DFT results

Formula  Symmetry  System  Functional  Remark  Electron effective mass m* [m_0]
Sc₃BiSeS₅  P2₁/m  -  GLLB-SC  -  1.09
Sc₄TeSe₅  C2  uniaxially strained by +1.2% along [100]  r²SCAN  doubtful  1.25
Au₂AlGaO₄  R3̄m  -  HSE12s  -  0.50
CsHgN3O6  R3  -  PBEsol+D3(BJ)  -  0.35
W₃S₂Se₄  P3m1  [112̄0] axis strained by +1.5%, remaining dimensions unchanged  rev-vdW-DF2  -  0.43
RbKC₂O₂  Cmcm  [010] axis strained by +3%, remaining dimensions unchanged  r²SCAN  -  0.65
CdZn₅S₆  R3  uniaxially strained by +4.5% along [112̄0]  WC  -  0.16
Zn₅SeTe₄  I4̄m2  -  GGA-PBEsol  -  0.08